We ran r2SCAN+rVV10 on a Ta atom (in C12H29N3Ta; bonded to 3 N, and to 2 O of the surface) of the adsorbed product of the step O-H* + Ta(NtBu)(NEt2)3 → O-Ta(NtBu)(NEt2)2* + HNEt2 on amorphous HfO2 with 6.7 OH per nm² (coverage 0.84 per nm²) (remark: one small patch, and a learned potential made the glass; the product may have lower forms) and found that its shortest bond length Ta-N is 1.77 Å, its longest bond length Ta-N is 2.04 Å, its shortest bond length Ta-O (to the surface) is 2.07 Å, its longest bond length Ta-O (to the surface) is 2.19 Å and its height above the adsorbate-free surface's top heavy atom is 0.9 Å. We ran r2SCAN+rVV10 on a surface Ta atom (bonded to 5 N, and to O of the adsorbate; 0.4 Å below the adsorbate-free surface's top heavy atom) beside reacted SiMe3(OMe) (split into C3H9Si (on N) and CH3O (on Ta)) on structurally distorted (100)-oriented cubic TaN with a bare surface (coverage 0.65 per nm²) (remark: the thin slab distorts; the surface is metastable, as it has a lower form; other products may be lower) and found that its shortest bond length Ta-N is 2.21 Å, its longest bond length Ta-N is 2.37 Å and its bond length Ta-O (to the adsorbate) is 1.95 Å.